Calculated properties

At the r²SCAN shifted to the HSE06 gap level, GaAsO4 (gallium arsenate) (C222_1, No. 20) shows a refractive index n along [100] at λ = 589 nm of 1.65, a n (E ∥ b, λ = 589 nm) of 1.65 and a refractive index for 589 nm light polarised parallel to the c-axis of 1.68.
According to r²SCAN, Pd8ZnP2 (C2/m, No. 12) has an unscreened free-carrier plasma energy ħω_p of 4.03 eV, a lowest of the three principal unscreened plasma energies of 3.63 eV, a ħω of the lowest plasmon of 15.63 eV, a −ε_1/ε_2 at 633 nm of 0.23, an α_s (opaque sample) of 39 % and a T_vis of a 10 nm film of 27 %.
According to r²SCAN, MgCuAu2 (P4/mmm, No. 123) has a DOS(E_F) of 0.29 per eV per atom.
According to r²SCAN, wurtzite-derived zinc titanium nitride has a single-crystal elastic constant C44 of 64.3 GPa, a single-crystal elastic constant C55 of 59.4 GPa and a single-crystal elastic constant C66 of 64.4 GPa.
According to r²SCAN, HfRh2Al5 (I4/mmm, No. 139) has a mean imaginary part of the interband dielectric function from 800 to 2500 nm of 25.
At the r²SCAN+rVV10 level, Pb3Bi2Se6 (R-3m, No. 166) shows an electron density-of-states effective mass of 0.26 m0, a N_c at 300 K of 3.2e+18 cm^-3, a CB1–CB2 separation of 0.29 eV, an effective mass of a hole (m*_h) of 0.41 m0, a hole density-of-states effective mass of 0.38 m0 and an effective density of states at the valence band edge at 300 K of 5.8e+18 cm^-3.
According to r²SCAN, Mg4Ga3 (P63/m) has an atomic volume of 19 Å³/atom.
According to r²SCAN, Na3YNp2S6 (C2/m) has a net spin moment of 0.7 Bohr magnetons per atom.